When a two-dimensional structure of SnSe (tin selenide) is calculated with HSE06@PBE, the calculated bandgap energy is 1.35 eV.
When KO3RbSn2 (space group R-3m) ((0001) biaxial strain, ε = -1%) is calculated with GGA-PBE, the lowest q = 0 optical phonon frequency ν_opt (minus sign if imaginary) is -70.22 cm⁻¹.
When K2NbO6Sb (space group Pm) is calculated with GGA-PBEsol (remark: doubtful: it relaxed to a cell whose proportions differ from the given one's by over 8%), the static relative permittivity is 30.8.
We ran GGA-PBEsol on S4SnTi (space group Imma) and found that its ΔH_f is -0.84 eV/atom.
We ran GFN1-xTB (tight binding) on Ge4SiSn (space group C2) (+3.6% shear deformation between [100] and [010]) and found that its strain energy is 4.123 meV per atom and its stress in shear is 1.634 GPa.
We ran GGA-PBE on half-Heusler HfNiSi ((001) biaxial strain, ε = -1.5%) and found that its cell volume per atom is 16.0 Å³/atom.
When GeSi2 (space group C2/m) ([100] axis strained uniaxially by -1.5%) is calculated with GGA-PBE, the calculated bandgap energy is 0.35 eV.
We ran GGA-PBE on Al3In5N4P4 (space group P3m1) ((0001) biaxial strain, ε = +2%) and found that its a-axis lattice constant is 3.822 angstrom, its c is 24.44 angstrom, its mass per unit volume is 4.486 g cm⁻³, its ⟨d_NN⟩ is 2.230 angstrom, its minimum first-shell distance around In is 2.182 angstrom and its maximum distance from In to its first-shell neighbors is 2.476 angstrom.
We ran HSEsol on MgZrO3 (magnesium zirconate) (space group R3c) and found that its calculated bandgap energy is 6.37 eV.
When FeMnO6P2 (space group Cm) (constrained to the MnFeAs2O6 lattice) is calculated with GGA-PBE, the ⟨d_NN⟩ is 1.725 angstrom and the ⟨d_NN⟩ (P site, 3-fold coordination) is 1.675 angstrom.
When Ge5Si3Sn2 (space group I-4m2) is calculated with MACE-MPA-0 (machine-learned potential), the cell volume per atom is 24.4 Å³/atom.
We ran GFN1-xTB (tight binding) on GeSi4 (space group R3m) and found that its cell volume per atom is 22.4 Å³/atom.
When In2N5Sc3 (space group R-3m) ([0001] axis strained uniaxially by -1%) is calculated with PET-OMAD-S+D3(BJ) (machine-learned potential), the strain energy is 1.217 meV per atom and the stress along the uniaxial loading direction (positive for tension) is -3.354 GPa.
When CoLi6Sn2 (space group P-62m) is calculated with GGA-PBEsol, the ΔH_f is -0.06 eV/atom.
We ran SevenNet-0+D3(BJ) (machine-learned potential) on InAl3O6 (space group R3) and found that its G_Hill is 101.4 GPa, its E_Hill is 260.4 GPa, its stiffness matrix element C11 is 373.8 GPa, its stiffness matrix element C12 is 155.7 GPa, its stiffness matrix element C13 is 111.1 GPa and its stiffness matrix element C33 is 320.8 GPa.
When LaP4Ru4Y (space group C2/m) is calculated with MACE-MPA-0 (machine-learned potential), the bulk modulus is 132 GPa.
When GeO6Si2 (space group C222) ((001) biaxial strain, ε = +2.4%) is calculated with GGA-PBE, the strain energy is 6.087 meV per atom and the avg. in-plane stress (+ = tension) is 2.762 GPa.
When Co12Mo3Ta (space group R-3m) is calculated with SevenNet-0 (machine-learned potential), the bulk modulus is 252 GPa.
When Sn3ZnO4 (space group Pmm2) (+3% biaxial strain in the (001) plane, other dimensions held) is calculated with PBE+D3, the strain energy is 14.61 meV per atom and the avg. in-plane stress (+ = tension) is 4.090 GPa.
We ran HSE on a sheet of BiSbI6 (+1% uniaxial strain along a shortest lattice vector) and found that its ionization potential is 6.86 eV.
We ran GGA-PBEsol on Hf3ZrO8 (space group Cmmm) (remark: doubtful) and found that its harmonic average of the effective mass of holes over crystal directions is 0.705 m_0.
When AgAuNi2 (space group Pmm2) is calculated with GGA-PBEsol, the ΔH_f is 0.23 eV/atom.
We ran GGA-PBEsol on CrNaSe2 (space group R-3m) (+1.5% [1-100] uniaxial strain, lateral dimensions fixed) (remark: doubtful) and found that its harmonic average of the effective mass of holes over crystal directions is 2.719 m_0.
When HfS4Sn (space group P3m1) is calculated with GW (G0W0 from PBE), the calculated direct gap E_g,dir is 2.807 eV.